Ra₂BaWO₆ (Fm3̄m, No. 225), compare: elements by RPBE -> RPBE band gap 2.69 eV
Co8Pd (I4/mmm), compare: mixture by RPBE -> RPBE band gap 0.00 eV
Fr₂NaInCl₆ (Fm3̄m, No. 225), compare: mixture by RPBE -> RPBE band gap 2.88 eV